First-principles data

* dehydrated amorphous SiO2 surface exposing strained silicon atoms and bearing 1.4 free OH groups per square nanometer, C atom (in C9H24N3Zr; bonded to 3 H and N; C-N 1.44 Å; one of 2 alike) of reacted Zr(NEtMe)4 (split into C9H24N3Zr (on O and Si) and C3H8N (on Si)), areal coverage of 0.69 per square nanometer: r2SCAN ΔSCF on r2SCAN+rVV10 geometries (remark: its lab check passed, but had no case like this; one small patch, and a learned potential made the glass; the surface is metastable, as it has a lower form; other products may be lower) C 1s XPS peak position on a binding-energy scale zeroed at the adsorbate-free surface's vacuum level and calibrated with one measured line 290.88 eV